DFT results

| compound | space group | case | functional | remark | result |
|---|---|---|---|---|---|
| InGa4As2N2Sb | Cm | - | HSE06 | doubtful: it includes the strain energy of another functional's geometry | energy of mixing from InGa4As4Sb and InGa4N4Sb in the Cm structure 79.17 meV/atom |
| MnCo2S4 | P-1 | - | GGA-PBEsol | not the ground state | volume 13 Å³ per atom |
| LaIrCu | Imma | - | GGA-PBEsol | - | volume 18 Å³ per atom |
| ScCu2YO4 | P-3m1 | - | HSE06 | - | theoretical smallest direct gap 3.829 eV |
| Sb3AsS2Se4 | Cm | - | BEEF-vdW | - | volume 29 Å³ per atom |
| MgZnTe2 | P-4m2 | - | HSE06 | - | lowest optical phonon at the zone centre (negative if imaginary) 45.07 cm⁻¹ |
| Sc5GaN6 | Pmmm | - | HSE06 | doubtful: it includes the strain energy of another functional's geometry | energy of formation -1.8 eV per atom |
| CaLa3Al8 | P3m1 | - | PET-MAD-S 1.6 (machine-learned potential) | - | lowest optical phonon at the zone centre (negative if imaginary) 79.92 cm⁻¹ |
| TaVNi6 | Cmmm | +1% uniaxial strain along [100] | optB88-vdW | - | density of states within about 0.2 eV of the Fermi level 0.564 states/eV per atom |
| Na2AgAs | Cmcm | - | evGW0@r2SCAN | - | theoretical smallest direct gap 1.069 eV |
| NbPt2S2Se4 | P3m1 | - | rVV10 | - | energy of formation -0.5 eV per atom |
| Ca2BiIO6 | R3 | - | LC-ωPBE | - | theoretical band gap 7.9 eV |